Crystal  Case  Method  Conduction band minimum below the vacuum level [eV]
CdS  (110) film, about 15 Å thick, with Se for the outermost S  HSE06@PBE  4.34